Calculated properties

Task: estimate the GGA-PBEsol result for hexagonal ordered RhZn2Ge0.5Si0.5 (P-6m2, #187).
Answer: lowest zone-centre optic mode frequency (negative when imaginary) 76.15 1/cm

Task: estimate the r2SCAN meta-GGA result for a chromium atom occupying a vanadium lattice site (Cr_{V}) in hexagonal TaNb2VN4 (tantalum niobium vanadium nitride) (P-6m2, #187) (1 in 4).
Answer: unit-cell edge length a 2.903 angstrom, lattice constant c 11.26 angstrom, average of the 6 shortest interatomic distances from the doping site 2.112 angstrom and change in average atomic volume -0.297 %